[vdW-DF-C09] MoSe4Sn (P3m1) (remark: doubtful): electronic density of states near the Fermi level (within about 0.2 eV) = 0.297 states/eV per atom
[SCAN] AuH2NaO2 (Pm): electronic density of states near the Fermi level (within about 0.2 eV) = 0.106 states/eV per atom